DFT results

r2SCAN gives CaMg2CdTe3Se [Immm] (remark: doubtful: the cell and its end members may not have kept one structure) a mixing enthalpy with respect to I4/mmm CaMg2CdSe4 and I4/mmm CaMg2CdTe4 of 10.87 meV atom⁻¹.

LDA gives CaMg2CdTe2Se2 [I4/mmm] (remark: doubtful: the cell and its end members may not have kept one structure) a mixing enthalpy with respect to I4/mmm CaMg2CdSe4 and I4/mmm CaMg2CdTe4 of 29.90 meV atom⁻¹.